First-principles data

compound; space group; functional; result
tetragonal AlBe8Mn18Si27; P4mm, no. 99; DFT-r2SCAN; heat of formation -0.26 eV/atom
tetragonal GaVTi2; P4/mmm, no. 123; DFT-r2SCAN; net magnetic moment μ 0.42 μB/atom
rhombohedral Cr2NiGeO6; R3, no. 146; r2SCAN+U; cell volume per atom 9.6 Å3/atom
orthorhombic Pd2CoTe2; Ibam, no. 72; anisotropic Eliashberg theory in PBEsol; Tc (aniso. Eliashberg) 0.0 K
orthorhombic CoMn3P3; Cmc2_1, no. 36; r2SCAN+rVV10; "max. atomic moment 3.42 μ_B; μ_0M_s 0.00 T; spin polarization ratio at the Fermi energy (absolute value) 0.00 %; energy change from FM to the most stable non-FM ordering -64 meV per magnetic atom"
orthorhombic Fe5O8; Pmna, no. 53; r2SCAN+U; "max. atomic moment 3.88 μ_B; μ_0M_s 0.32 T; energy change from FM to the most stable non-FM ordering -253 meV per magnetic atom"
Ta2Zn4N; P3; DFT-r2SCAN; cell volume per atom 13.8 Å3/atom
tetragonal In2SrBaSe5; I4/mcm, no. 140; DFT-r2SCAN; cell volume per atom 31.2 Å3/atom